{"compound": "low-density a-InGaZnO4 (ρ = 4.75 g/cm³)", "system": "Zn atom (neighbours O at 1.85, 1.96 and 2.03 Å; H at 1.71 Å; nearest metal Zn at 2.50 Å; 1.71 Å from the defect) at an O vacancy holding two H (charge 0; as two H on metals; the missing O was bonded to 1 In and 3 Zn; nearest metals Zn at 1.9 Å, In at 2.0 Å, Zn at 2.1 Å, Zn at 2.9 Å and Zn at 3.1 Å)", "method": "HSE06 on r2SCAN geometries", "remark": "such values missed their lab check; a learned potential made the glass", "C_Q(⁶⁷Zn) [MHz]": -26.1, "quadrupole asymmetry parameter η": 0.13}